Computed values

| Formula | Case | Functional | Remark | Result |
|---|---|---|---|---|
| amorphous SiO2 with 4.1×10¹⁴ OH/cm² | reaction O-H* + MoCl5 → O-MoCl4* + HCl at a full inhibitor layer of ethanol (bound by EtOH + OH* → C2H5O* + H2O; 3.4 per nm²), lateral cell area 1.45 nm², under 10 Pa of gas | transition-state theory on optB88-vdW//r²SCAN+rVV10 | not checked against measurements; one patch of a glass that a learned potential made; the slab has a lower form; with estimated vibrations | log10 of the rate constant from the adsorbed state in s⁻¹ at 400 °C -1.4 |
| amorphous HfO2 with 6.7×10¹⁴ OH/cm² | reaction [CH3O3S]* + HfCl4 → Cl* + [CH3O3S]HfCl3* at a full inhibitor layer of methanesulfonic acid (bound by MeSO3H + OH* → CH3SO3* + H2O; 4.2 per nm²), less one molecule per cell,, lateral cell area 1.19 nm², under 10 Pa of gas | transition-state theory on HSE06-D3(BJ)//r²SCAN+rVV10 | not checked against measurements; one patch of a glass that a learned potential made; other bonds change too; the reference layer relaxed to a lower form; with estimated vibrations | log10 of the rate constant from the adsorbed state in s⁻¹ at 250 °C 5.4 |
| amorphous Si3N4 with 4.3 NH2 and 4.3 NH per nm² | reaction RuO4 → RuO4* (in which the surface's Si-N bond parts) at a full inhibitor layer of butyltrihydroxysilane (bound by Si(nBu)(OH)3 + NH2* → SiC4H11O3* + NH3; 3.4 per nm²), 1.16 nm² cell, gas at 10 Pa | transition-state theory on rev-vdW-DF2//r²SCAN+rVV10 | not checked against measurements; a structure isn't fully relaxed; from a constrained structure, not a true saddle; its edge-sharing tetrahedra may be unusually reactive; its electronic state is in doubt; one patch of a glass that a learned potential made; the slab has a lower form; with estimated vibrations | log10 of the rate constant from the adsorbed state in s⁻¹ at 250 °C -19.9 |
| clean tungsten (110) surface | reaction [C6H5N]H* + Mo(NMe2)4 → [C6H5N]Mo(NMe2)3* + HNMe2 (Mo(NMe2)4 = tetrakis(dimethylamido)molybdenum) at a full inhibitor layer of aniline (bound by aniline → C6H6N* + ½ H2; 2.0 per nm²), lateral cell area 1.48 nm², under 10 Pa of gas | transition-state theory on optB88-vdW//r²SCAN+rVV10 | not checked against measurements; with estimated vibrations | log10 of the rate constant from the adsorbed state in s⁻¹ at 250 °C -1.1 |